At the vdW-DF3-opt2 level, BeRe2O8 (C2/m) shows an atomic volume of 13.9 Å³ per atom.
According to HSE06 with spin-orbit coupling, Bi₂(CO₃)F₄ (Ama2, #40) has a bandgap calculated using HSE06 with SOC of 4.71 eV, a spin splitting at the top of the valence band with the HSE06 hybrid functional of 14 meV, a HSE06 spin splitting at the conduction band minimum of 9 meV, a coefficient of the k-linear term in the conduction-band-edge spin splitting calculated with HSE06 of 0.15 eV Å, a Rashba-like share of the spin pattern at the bottom of the conduction band (HSE06 hybrid functional) of 18 % and a proportion of conduction band edge spin polarization along one axis, HSE06 hybrid functional of 88 %.
According to DD-r2SCANH with spin-orbit coupling, CaSiTeO₆ (P312, #149) has a calculated bandgap energy of 7.23 eV.
In experiments on Ba2SiS4 (Pnma), the density is 3.88 g/cm³ (orthorhombic, direct density measurement). At the r2SCAN+rVV10 level, Ba₂SiS₄ (barium thiosilicate) (Pnma, #62) shows a volumetric mass density of 3.94 g cm⁻³, a decomposition energy (negative if stable) of -36 meV atom⁻¹ and a cohesive energy (E_coh) of 5.00 eV/atom.